| formula | functional | result |
|---|---|---|
| cubic ZrC(100)/tetragonal Zr$_2$Si(001) interface | r²SCAN+rVV10 | work of separation 3.37 J m-2; shortest interatomic distance across the interface 2.31 angstrom; CPD 0.0385 eV |
| tetragonal Ba$_4$As$_2$O(001)/cubic AlSb(110) heterojunction | r²SCAN+rVV10 with HSE06 band edges | hole barrier from the film into the substrate -0.321 eV; electron barrier from the substrate into the film -0.743 eV |